First-principles data

r2SCAN+rVV10 gives a single tungsten adatom on ruthenium (0001) subjected to 1.5% in-plane biaxial compression a shortest adatom–Ru bond length at the saddle point of the hop with the lowest activation energy of 2.26 angstrom, a Δz from the clean surface's topmost atom, at the saddle point of the hop with the lowest activation energy of 1.77 angstrom, a q$_{Bader}$(TS), lowest-barrier hop of 0.48 e and an absolute Hirshfeld spin moment of the adatom at the saddle point of the easiest hop of 0.00 μB.